| formula | space group | case | method | remark | surface energy σ [J/m²] |
|---|---|---|---|---|---|
| Al2Ti6C(111) surface | #225 | 4.7 Å thick film | HSE06 hybrid DFT | doubtful: it includes the strain energy of another functional's geometry | 1.9 |